CsCl-type SmTl; PBE; ρ 10.23 g/cm3; energy relative to competing phases -33 meV atom⁻¹; electronic density of states at the Fermi level N(EF) 0.71 per eV per atom
tetragonal SrZrO3 (I4/mcm); r2SCAN; ρ 5.41 g/cm3; energy relative to competing phases 10 meV atom⁻¹; crystal binding energy relative to isolated atoms 6.78 eV per atom; vs experimental value: density 5.3 g/cm³ (tetragonal perovskite, 1173 K, theoretical density)
MgHg (P63/mmc); r2SCAN; ρ 8.54 g/cm3; crystal binding energy relative to isolated atoms 1.26 eV per atom; electronic density of states at the Fermi level N(EF) 0.34 per eV per atom
MnNiAs (#62); r2SCAN; ρ 7.53 g/cm3; energy relative to competing phases 17 meV atom⁻¹; crystal binding energy relative to isolated atoms 3.98 eV per atom; electronic density of states at the Fermi level N(EF) 0.24 per eV per atom
K2NaTiF6 (Fm-3m); r2SCAN; ρ 3.00 g/cm3; energy relative to competing phases -36 meV atom⁻¹; crystal binding energy relative to isolated atoms 4.62 eV per atom
CaIr2Ge2 (I4/mmm); PBE; ρ 10.31 g/cm3; energy relative to competing phases -88 meV atom⁻¹; crystal binding energy relative to isolated atoms 5.46 eV per atom; electronic density of states at the Fermi level N(EF) 0.27 per eV per atom
Cs₃Mo₃Se₄ (#176); r2SCAN; ρ 4.36 g/cm3; energy relative to competing phases 45 meV atom⁻¹; crystal binding energy relative to isolated atoms 3.86 eV per atom; electronic density of states at the Fermi level N(EF) 0.04 per eV per atom
LiCu₃ZrSe₄ (#215); PBE; ρ 5.00 g/cm3; energy relative to competing phases 4 meV atom⁻¹; crystal binding energy relative to isolated atoms 3.94 eV per atom
Ba6Nb2O11 (P1); PBE; ρ 5.61 g/cm3; energy relative to competing phases 39 meV atom⁻¹; crystal binding energy relative to isolated atoms 5.91 eV per atom; vs experimental value: Ba6Nb2O11 (phase not stated): density 5.98 g/cm³
Fe₄CrO₈ (#160); r2SCAN+U; ρ 4.71 g/cm3; energy relative to competing phases 134 meV atom⁻¹
TlBe₂F₅ (#213); r2SCAN; ρ 4.60 g/cm3; energy relative to competing phases 28 meV atom⁻¹; crystal binding energy relative to isolated atoms 4.86 eV per atom
MnPtCl₆ (#148); r2SCAN; ρ 4.35 g/cm3; crystal binding energy relative to isolated atoms 3.03 eV per atom
VMnCo₂ (#225); r2SCAN; ρ 7.82 g/cm3; energy relative to competing phases -34 meV atom⁻¹; crystal binding energy relative to isolated atoms 4.55 eV per atom; electronic density of states at the Fermi level N(EF) 0.66 per eV per atom
RbLiPt (#129); r2SCAN; ρ 6.32 g/cm3; energy relative to competing phases 235 meV atom⁻¹; crystal binding energy relative to isolated atoms 2.86 eV per atom
FeO (#3); r2SCAN+U; ρ 5.79 g/cm3; vs experimental value: FeO (cubic, Fm-3m): density 5700 kg/m³ (298 K)
HfOS (#129); PBE; ρ 9.17 g/cm3; crystal binding energy relative to isolated atoms 6.66 eV per atom